Simulation summary

Compound & Symmetry & Case & Method & Remark & Result \\
\hline
isolated Ru adatom on Ta(110) with 25% Ni in the top layer & - & - & transition-state theory on r2SCAN+rVV10 with PBEsol's prefactor & not checked against measurements; the slab's magnetism may be an artefact; the added element's arrangement is assumed; the prefactor is assumed, and may be tenfold off & single-path rate of place exchange between adatom and surface atom at 25 °C 3.8e+09 s⁻¹; single-path rate of place exchange between adatom and surface atom at 100 °C 1.4e+10 s⁻¹; single-path rate of place exchange between adatom and surface atom at 250 °C 6.7e+10 s⁻¹ \\
hcp Co & P63/mmc & Ti on Co's site next to a vacancy of Co, in the lowest form on its migration path & RPBE & a rival form or path lies close; this method missed its lab check & relaxation volume ΔV$_{rel}$ 0.3 Å3 \\
KNbO$_{3}$ perovskite & - & (001) film at +3% biaxial strain, space group Amm2 & r2SCAN+rVV10 & not checked against measurements & CN_eff(Nb) 4.7; maximum atomic displacement of Nb relative to its ideal position 0.26 Å; maximum atomic displacement of O relative to its ideal position 0.05 Å \\
beta-gallium oxide & - & complex formed by a Mg substitutional on Ga and a H interstitial, charge state 0, at the Ga site coordinated by 6 O at 1.94–2.07 Å & r²SCAN & - & atoms-in-molecules (AIM) charge of one gallium atom 4.1 Å from the defect's center 2.00 e \\
Al(CH3CH(CH3)O)Cl adsorbed on Al-terminated γ-TiAl(110) & - & - & optB88-vdW//rev-vdW-DF2 & the same calculation in rev-vdW-DF2 missed its lab check & formation energy with Al(s), CH$_{4}$(g), H$_{2}$O(g), HCl(g) and H$_{2}$(g) as reference species -1.98 eV \\
a-HfO$_{2}$ with OH coverage of 6.7 nm⁻² & - & N atom (in C6H18HfN3; bonded to 2 C and Hf; accepting an H bond from O; one of 2 alike) of the adsorbed product of the step O-H* + Hf(NMe2)4 → O-Hf(NMe2)3* + HNMe2, coverage = 0.84/nm2 & r2SCAN ΔSCF on r2SCAN+rVV10 geometries & its lab check passed, but had no case like this; one small patch, and a learned potential made the glass; the product may have lower forms & N 1s binding energy (referenced to the vacuum level of the adsorbate-free surface, calibrated to one measured line) 402.06 eV \\
reactant complex of the gas-phase reaction Si(CH3)3(N(CH3)2) + B(OH)(OSiH3)2 → Si(CH3)3(OB(OSiH3)2) + HN(CH3)2 & - & singlet; second reactant: a molecular model of boron's hydroxyl; surface modeled: silica & PW6B95-D3(BJ)//ωB97X-D3(BJ) & not checked against measurements & relative enthalpy ΔH at 298 K (isolated reactants taken as zero) -37.0 kJ/mol \\
(2×2)-O/Ru(0001) (0.25 ML, hcp hollow) & - & surface Ru atom (bonded to H and 9 Ru; 1.2 Å below the adsorbate-free surface's top heavy atom; one of 2 alike) beside intact adsorbed SiMe3(NEt2), coverage = 0.99/nm2 & r2SCAN on r2SCAN+rVV10 geometries & - & atoms-in-molecules (AIM) charge on Ru in the ground state 0.01 e; net Bader charge of the core-ionized ruthenium atom, core-hole charge included -0.26 e \\
the gas-phase dissociation Mn(MeCp)(CO) → Mn(MeCp) + CO & - & - & B2GP-PLYP-D3(BJ)//ωB97X-D3(BJ) & not checked against measurements; spin-contaminated & ΔE$_{diss}$(0 K) 0.34 eV \\
the gas-phase ion-pair formation e⁻ + NbO(NH2)2 → Nb(NH2)2⁺ + O⁻ + e⁻ & - & - & r2SCAN-D4//ωB97X-D3(BJ) & not checked against measurements & E$_{th}$ (thermochemical, 0 K) 12.69 eV \\
adsorbed NH$_{3}$ on Mo(321) with preadsorbed C at 9.0 atoms/nm² & - & surface cell area 1.11 nm² & RPBE//rev-vdW-DF2 & the same calculation in rev-vdW-DF2 missed its lab check on clean surfaces; the surface itself rearranges; the search may have missed a lower arrangement of the layer; may include a further rebuilding of the surface & chemisorption or physisorption energy (negative if bound) -0.88 eV; shift in adsorption energy vs. the clean surface (positive if weaker) -0.12 eV \\
the gas-phase dissociation SiH(OMe)2⁺ → SiH(OMe) + OCH3⁺ (rearranged) & - & - & ωB97M-V//ωB97X-D3(BJ) & not checked against measurements & dissociation energy D_0 4.08 eV \\